Q: What does r²SCAN give for an Au atom occupying a Ga lattice site in monoclinic Al7GaN8 (Cm) (an ordered alloy) (remark: the spin is unsure)?
A: The local magnetic moment on the Au atom in charge state +1, within its PAW sphere is 0.75 μB, the local magnetic moment on the Au atom in charge state 0, within its PAW sphere is 0.56 μB and the local magnetic moment on the Au atom in charge state -1, within its PAW sphere is 0.30 μB.